Within HSE06@PBE, the (0001) surface of SiGe (space group P63/mmc) (12.8 Å film, hydrogen-capped) is found to have a calculated minimum direct band gap of 1.592 eV. Within DFT (PBEsol), NaBiSn₂O₆ (space group #146) is found to have an electron band mass of 1.02 m0. Within PET-OMat-S (machine-learned potential), an ordered Mg₀.₂Cd₀.₂Zn₀.₆Se(100) slab (space group #44) (t_film = 8.2 Å) is found to have a surface formation energy of 0.31 J/m^2. Within r2SCAN meta-GGA, a body-centered cubic strontium(001) slab (t_film = 21.0 Å) (remark: doubtful) is found to have a DOS within ~0.2 eV of EF of 1.563 states/eV per atom.